Simulation summary

Zn<sub>3</sub>Cu<sub>6</sub>As<sub>4</sub>S<sub>12</sub> (10-11) surface (R3), AsS termination above As, from the bulk band edges by r2SCAN => ionization energy 5.77 eV
PdNiBaO<sub>4</sub> (110) surface (Imma), a half layer of Ba termination above 2 O, from the bulk band edges by r2SCAN+U => ionization energy 3.41 eV
beta-WSnO<sub>4</sub> (201) surface, O termination above O, Sn (out of SnO), O (out of SnO) and SnW, from the bulk band edges by HSE06 => ionization energy 7.22 eV
C6H6CdN10O2S (P-1), (101) surface, ending in NS over N, from the bulk band edges by r2SCAN+rVV10 => ionization energy 6.28 eV
KCdZn2(BO3)2F (P-31c), (0001) surface, ending in Zn over BO3, from the bulk band edges by r2SCAN => ionization energy 6.22 eV
PbSr<sub>2</sub>O<sub>4</sub> (010) surface (Pbam), O termination above Sr, from the bulk band edges by r2SCAN => ionization energy 4.58 eV
TiBa<sub>3</sub>S<sub>5</sub> (110) surface (I4/mcm), Ba termination above 2 S, from the bulk band edges by r2SCAN+rVV10 => ionization energy 4.46 eV
InAg<sub>2</sub>BS<sub>4</sub> (110) surface (I-4), AgBS<sub>2</sub> termination above S, from the bulk band edges by HSE06 => ionization energy 6.45 eV
O3-NiO<sub>2</sub> (0001) surface, O termination above Ni, from the bulk band edges by r2SCAN+U+rVV10 => ionization energy 8.78 eV
GaMg<sub>2</sub>CuS<sub>4</sub> (001) surface (I-42m), a half layer of Mg termination above 2 S, from the bulk band edges by HSE06 => ionization energy 7.34 eV
Ru2HfSi (Fm-3m), (111) surface, ending in half a plane of Ru over Hf, from the bulk band edges by r2SCAN => ionization energy 3.40 eV
Sr2CoGe2O7 (P-421m), (110) surface, ending in GeO over 2 O, from the bulk band edges by HSE06 => ionization energy 5.77 eV
LiSbF6 (R-3), (10-14) surface, ending in F over F, from the bulk band edges by HSE06 => ionization energy 12.42 eV
SrB<sub>2</sub>S<sub>4</sub> (0001) surface (R-3), Sr termination above 3 S, from the bulk band edges by r2SCAN => ionization energy 7.30 eV
VMgLa<sub>2</sub>O<sub>6</sub> (0001) surface (R-3), a half layer of Mg termination above LaO<sub>3</sub>, from the bulk band edges by r2SCAN+U => ionization energy 2.99 eV
NaYTiO4 (Pbcm), (011) surface, ending in 2 O over Na2Y2Ti2O4, from the bulk band edges by HSE06 => ionization energy 5.95 eV